Within DFT-HSE06, a (V_N + 2H) defect near the interface of Al$_2$O$_3$ with the GaN(0001) substrate (Al$_2$O$_3$/GaN interface 2, nitrogen-polar (000-1) orientation of the GaN, 0.9 Å into the GaN) (remark: one site in one model; includes a wider rearrangement of the stack; the defect moves or rebonds away from this site; an unsure charge correction; the passivant doesn't stay bonded at the defect; not checked against measurements) is found to have an energy gained on binding 2 isolated hydrogen atoms, Fermi level at the VBM of GaN of 7.06 eV.
Within HISS, O vacancy decorated with 2 H atoms near the (001) interface of monoclinic HfO$_2$ on amorphous SiO$_2$ (depth in a-SiO$_2$ = 2.0 Å, relative to interface 1) (remark: one site in one model; not checked against measurements) is found to have an energy required to remove 2 H as free atoms, with the charge staying at +2 of 4.79 eV and a binding energy (positive if bound) relative to 2 free H atoms (Fermi level at mid-gap of monoclinic HfO2) of 4.79 eV.
Within HISS, a V_In–2H complex near the a-Al$_2$O$_3$/bixbyite In$_2$O$_3$(001) interface (3.7 Å past interface 1 into the bixbyite In$_2$O$_3$) (remark: one site in one model; not checked against measurements) is found to have an energy required to remove 2 H as free atoms, with the charge staying at +1 of 9.58 eV, an energy required to remove 2 H as free atoms, with the charge staying at 0 of 9.88 eV, an energy required to remove 2 H as free atoms, with the charge staying at -1 of 10.97 eV, a binding energy (positive if bound) relative to 2 free H atoms (Fermi level at the VBM of bixbyite In2O3) of 11.29 eV, a binding energy (positive if bound) relative to 2 free H atoms (Fermi level at mid-gap of bixbyite In2O3) of 10.07 eV and a binding energy (positive if bound) relative to 2 free H atoms (Fermi level at the CBM of bixbyite In2O3) of 8.14 eV.
an O vacancy with 2 H atoms added near the interface between SiO$_2$ and the polar faces of GaN (0.7 Å into amorphous SiO$_2$ from interface 1 (Ga face, (0001), of GaN)) was studied in HISS (remark: one site in one model; not checked against measurements), where its energy required to remove 2 H as free atoms, with the charge staying at +2 equals 6.14 eV, its energy required to remove 2 H as free atoms, with the charge staying at +1 equals 5.73 eV, its energy required to remove 2 H as free atoms, with the charge staying at 0 equals 6.00 eV, its binding energy w.r.t. 2 gas-phase H atoms (positive when bound), mid-gap Fermi level of GaN equals 6.14 eV and its binding energy w.r.t. 2 gas-phase H atoms (positive when bound), Fermi level at the conduction band edge of GaN equals 5.82 eV.
a Si vacancy with added 2 H near the interface of SiO2 on the polar faces of 4H-SiC (d = 0.7 Å into 4H-SiC, interface 1: SiO$_2$/Si-face 4H-SiC(0001)) was studied in DFT-r2SCAN (remark: one site in one model; the defect moves or rebonds away from this site; includes a wider rearrangement of the stack; the passivant doesn't stay bonded at the defect; its depth differs with its charge; not checked against measurements), where its energy required to remove 2 H as free atoms, with the charge staying at +2 equals 2.94 eV.
a V_As–2H complex near the Al$_2$O$_3$/Ga-terminated GaAs(001) interface (1.7 Å into the GaAs from interface 1, its upper cation-terminated (001) face against Al$_2$O$_3$) was studied in HISS (remark: one site in one model; includes a wider rearrangement of the stack; not checked against measurements), where its energy required to remove 2 H as free atoms, with the charge staying at -1 equals 6.55 eV.
Within DFT-HSE06, In-deficient site (V_In) with 2 H added, close to the a-HfO$_2$/a-In$_2$O$_3$ interface (depth in a-In$_2$O$_3$ = 0.8 Å, relative to interface 1) (remark: one site in one model; not checked against measurements) is found to have an energy required to remove 2 H as free atoms, with the charge staying at +1 of 8.84 eV, an energy required to remove 2 H as free atoms, with the charge staying at -1 of 9.33 eV and an E$_{bind}$(2 H) referenced to free atoms, positive for binding, at E$_F$ = E$_C$ of a-In$_2$O$_3$ of 8.10 eV.
Within HISS, O-deficient site (V_O) with 2 H added, close to the a-La$_2$O$_3$/a-SiO$_2$ interface (depth in a-La$_2$O$_3$ = 0.5 Å, relative to interface 1) (remark: one site in one model; its depth differs with its charge; not checked against measurements) is found to have an energy required to remove 2 H as free atoms, with the charge staying at 0 of 5.20 eV and an E$_{bind}$(2 H) referenced to free atoms, positive for binding, at E$_F$ = E$_C$ of a-La$_2$O$_3$ of 5.20 eV.
a Ge vacancy with added 2 H near the interface of pseudomorphic Si0.5Ge0.5 on Si(001) (z = 3.5 Å into Si$_{0.5}$Ge$_{0.5}$, with z = 0 at interface 1) was studied in DFT-r2SCAN (remark: one site in one model; not checked against measurements), where its energy required to remove 2 H as free atoms, with the charge staying at -1 equals 5.81 eV, its energy required to remove 2 H as free atoms, with the charge staying at -2 equals 5.10 eV, its binding energy w.r.t. 2 gas-phase H atoms (positive when bound), mid-gap Fermi level of Si$_{0.5}$Ge$_{0.5}$ equals 5.80 eV and its binding energy w.r.t. 2 gas-phase H atoms (positive when bound), Fermi level at the conduction band edge of Si$_{0.5}$Ge$_{0.5}$ equals 5.59 eV.
Within r²SCAN+rVV10, a regular Sn-Al bond with added 2 H near the interface of amorphous Al2O3 on SnO(001) (z = 0.7 Å into SnO, with z = 0 at interface 1) (remark: one site in one model; the passivant doesn't stay bonded at the defect; the defect moves or rebonds away from this site; not checked against measurements) is found to have an energy gained on binding 2 isolated hydrogen atoms, Fermi level at the VBM of SnO of 4.99 eV, a binding energy w.r.t. 2 gas-phase H atoms (positive when bound), mid-gap Fermi level of SnO of 4.99 eV and a binding energy w.r.t. 2 gas-phase H atoms (positive when bound), Fermi level at the conduction band edge of SnO of 4.99 eV.
Within HISS, an O vacancy with added 2 H near the interface of Si4O5N2 on Si(001) (4.7 Å into the amorphous Si4O5N2 from interface 1) (remark: one site in one model; its depth differs with its charge; not checked against measurements) is found to have an energy required to remove 2 H as free atoms, with the charge staying at 0 of 7.55 eV and an E$_b$(2 H), free-atom reference, positive if bound, E$_F$ at E$_C$(Si) of 7.55 eV.
a V_N–2H complex near the Si$_3$N$_4$/Si(001) interface (depth in a-Si$_3$N$_4$ = 2.1 Å, relative to interface 1) was studied in HISS (remark: one site in one model; includes a wider rearrangement of the stack; the defect moves or rebonds away from this site; not checked against measurements), where its energy required to remove 2 H as free atoms, with the charge staying at -1 equals 7.96 eV.